With SCAN, we obtain for orthorhombic YScIn₂N₄ [Imma] (Imma-ordered, unlike-pair fraction 62%) (remark: doubtful: it includes the strain energy of another functional's geometry) an energy relative to the Cmmm ordering of -0.345 meV atom⁻¹.
Calculations on orthorhombic GeSi₃O₈ [Immm] with PW91 (remark: doubtful: it includes the strain energy of another functional's geometry) yield an energy relative to the Cmmm ordering of 3.894 meV atom⁻¹.
Calculations on cubic TaMo [Pm3̄m] with r2SCAN yield an energy relative to the Cmmm ordering of -91.05 meV atom⁻¹.
With LDA, we obtain for Na3RbF4 [Cmmm] (Imma order with 42% unlike pairs) (remark: doubtful: it includes the strain energy of another functional's geometry) an energy relative to the Cmmm ordering of 0.001 meV atom⁻¹.